DFT results

compound	case	theory	remark	result
gaseous MoCpF2	name: (cyclopentadienyl)difluoromolybdenum	B2GP-PLYP-D3(BJ)//ωB97X-D3(BJ)	not checked against measurements	VDE (anion) 1.49 eV
gaseous FeCl	name: iron monochloride	B2GP-PLYP-D3(BJ)//ωB97X-D3(BJ)	not checked against measurements	VDE (anion) 1.53 eV
gaseous RuOBr	name: bromooxoruthenium	B2GP-PLYP-D3(BJ)//ωB97X-D3(BJ)	not checked against measurements	VDE (anion) 3.02 eV
gaseous Y(MeCp)	name: (methylcyclopentadienyl)yttrium	B2GP-PLYP-D3(BJ)//ωB97X-D3(BJ)	not checked against measurements; spin-contaminated	VDE (anion) 0.26 eV
gaseous CrO2F	name: fluorodioxochromium	PBE0-D3(BJ)//ωB97X-D3(BJ)	not checked against measurements	VDE (anion) 3.64 eV
gaseous GeMe3I	name: iodotrimethylgermane	r2SCAN-D4//ωB97X-D3(BJ)	not checked against measurements; probably a little low, as the bonds to iodine come out too short	vertical electron detachment energy of the weakly bound anionic fragment complex 2.89 eV
gaseous MnCp2	name: bis(cyclopentadienyl)manganese	r2SCAN-D4//ωB97X-D3(BJ)	not checked against measurements	VDE (anion) 0.78 eV
gaseous RuOCl2	name: dichlorooxoruthenium	PBE0-D3(BJ)//ωB97X-D3(BJ)	not checked against measurements	VDE (anion) 3.15 eV